Simulation summary

tetragonal Cd$_2$AuGaTe$_4$ (I-42m), temperature: 600, bands: hse06, carriers: holes, doping: 19 by strained cells' levels (r²SCAN, without spin-orbit coupling) → hole deformation potential Ξ$_h$ 2.3 eV
monoclinic Sc$_{10}$TaNb$_9$O$_{40}$ (C2) by r2SCAN → electronic part of the relative permittivity at the r²SCAN level 5.16